{"formula": "HfZrGeSiO8", "sg": "I-4, no. 82", "xc": "r²SCAN", "calculated lowest direct bandgap [eV]": 4.754}
{"formula": "GeScInSe4", "sg": "I-4m2", "case": "-2% uniaxial strain along [001]", "xc": "optB88-vdW", "density of states within about 0.2 eV of the Fermi energy [states/eV per atom]": 0.204}
{"formula": "Ta4Ge3C", "sg": "P-43m, no. 215", "xc": "DFT-LDA", "volume per atom [Å3/atom]": 20.3}
{"formula": "Ge2PbC3", "sg": "P3m1, no. 156", "xc": "MACE-MPA-0 (machine-learned potential)", "remark": "doubtful: it relaxed to a cell whose proportions differ from the given one's by over 8%", "Hill shear modulus [GPa]": 40.90, "Hill Young's modulus EH [GPa]": 104.8, "single-crystal elastic constant C11 [GPa]": 192.6, "single-crystal elastic constant C12 [GPa]": 73.35, "single-crystal elastic constant C13 [GPa]": 35.17, "single-crystal elastic constant C33 [GPa]": 98.26}